Calculated properties

When Ca$_2$BiI (#166) is calculated with DFT (LDA), the hole conductivity effective mass (directional harmonic mean) is 0.337 m₀, the modulus of rigidity (Hill average) is 17.76 GPa, the Hill-averaged Young's modulus is 44.69 GPa, the C$_{11}$ is 57.32 GPa and the C$_{12}$ is 19.34 GPa.
We ran optPBE-vdW on BaAl$_2$O$_4$ (#182) (+1.2% (0001) biaxial strain) (remark: doubtful) and found that its hole conductivity effective mass (directional harmonic mean) is 2.921 m₀.
When CuAgN$_2$C$_2$O$_2$ (#2) (ordered P$\bar{1}$ structure with 100% unlike-atom pairs) is calculated with DFT (LDA), the hole conductivity effective mass (directional harmonic mean) is 1.381 m₀.
When vacancy-ordered double perovskite Rb$_2$SeBr$_6$ (4 GPa) is calculated with PBEsol+D3 (remark: doubtful), the hole conductivity effective mass (directional harmonic mean) is 0.832 m₀.
When C$_2$I$_4$O$_2$Pt$_2$ (#15) (+0.8% (010) biaxial strain) is calculated with HSE06+D3(BJ) (remark: doubtful), the hole conductivity effective mass (directional harmonic mean) is 1.736 m₀.
We ran DFT-r2SCAN on CsScH2P2O8 (P21/c) ([100] axis strained uniaxially by +1.5%) (remark: doubtful) and found that its hole conductivity effective mass (directional harmonic mean) is 3.216 m₀.
We ran DFT-HSE06 on ThZrTiO$_6$ (#8) (uniaxial strain ∥ [100]: +0.8%) (remark: doubtful) and found that its hole conductivity effective mass (directional harmonic mean) is 1.480 m₀.
When GaBNP (#12) is calculated with rev-vdW-DF2 (remark: doubtful), the hole conductivity effective mass (directional harmonic mean) is 0.455 m₀.
When CdAl$_2$O$_4$ (#160) is calculated with r2SCAN+D3(BJ), the hole conductivity effective mass (directional harmonic mean) is 4.623 m₀.
When CdPb3S3Se (R3m) (on the lattice of MgPb3S3Se) is calculated with DFT-PBEsol, the hole conductivity effective mass (directional harmonic mean) is 0.314 m₀.
When Li4CdN2 (C2/m) (+1.2% biaxial strain in the (0001) plane) is calculated with DFT-r2SCAN, the hole conductivity effective mass (directional harmonic mean) is 1.211 m₀, the median optical excitation energy is 4.043 eV, the strain-induced change in total energy is 0.910 meV atom⁻¹ and the average in-plane normal stress (+ tensile, − compressive) is 1.762 GPa.
When K2Li2HfS4 (C2/m) is calculated with HISS (remark: doubtful), the hole conductivity effective mass (directional harmonic mean) is 0.733 m₀.
When BaSnO$_3$ (#123) (lattice fixed to that of BaTiO$_3$) is calculated with DFT-PBEsol, the hole conductivity effective mass (directional harmonic mean) is 1.005 m₀.
We ran vdW-DF-C09 on LaLuO$_3$ (#156) (+1.6% (11$\bar{2}$0) biaxial strain) and found that its hole conductivity effective mass (directional harmonic mean) is 1.082 m₀.
When C$_7$H$_8$N$_4$O (#4) is calculated with rMGGAC, the hole conductivity effective mass (directional harmonic mean) is 2.822 m₀.
We ran vdW-DF2 on ScGa$_3$Al$_3$Sb$_7$ (#160) (remark: doubtful: the gap is so narrow that the bands may be inverted) and found that its hole conductivity effective mass (directional harmonic mean) is 0.130 m₀.
We ran DFT-PBEsol on Pb$_4$Hf$_3$O$_{10}$ (#139) (lattice fixed to that of Ba$_4$Hf$_3$O$_{10}$) and found that its hole conductivity effective mass (directional harmonic mean) is 0.653 m₀.
When MgBeMn$_2$Te$_4$ (#8) (uniaxial strain ∥ [010]: +1.5%) is calculated with DFT-HSE06, the hole conductivity effective mass (directional harmonic mean) is 0.545 m₀ and the maximum spin magnetic moment on a single atom is 4.490 μ_B.
We ran DFT-PBEsol on LuZnPO (#166) and found that its hole conductivity effective mass (directional harmonic mean) is 0.340 m₀, its modulus of rigidity (Hill average) is 62.34 GPa, its Hill-averaged Young's modulus is 158.2 GPa, its C$_{11}$ is 205.3 GPa and its C$_{12}$ is 83.24 GPa.
We ran BEEF-vdW on TiZrSnS6 (R3) (remark: doubtful) and found that its hole conductivity effective mass (directional harmonic mean) is 0.493 m₀.
When dimorphite (As$_4$S$_3$) (1 GPa) is calculated with N12, the hole conductivity effective mass (directional harmonic mean) is 1.986 m₀.
We ran DFT-PBEsol on K2PbI4 (Imma) and found that its hole conductivity effective mass (directional harmonic mean) is 1.467 m₀, its modulus of rigidity (Hill average) is 7.80 GPa, its Hill-averaged Young's modulus is 20.09 GPa, its ν$_H$ is 0.288 and its longitudinal wave velocity of the polycrystalline aggregate is 2.406 km/s.
When Sr$_2$GeO$_2$S$_2$ (#12) is calculated with PBEsol+D3 (remark: doubtful), the hole conductivity effective mass (directional harmonic mean) is 1.122 m₀.
We ran DFT (LDA) on Zn2HgSe3 (P1) (remark: doubtful: the gap is so narrow that the bands may be inverted) and found that its hole conductivity effective mass (directional harmonic mean) is 0.438 m₀.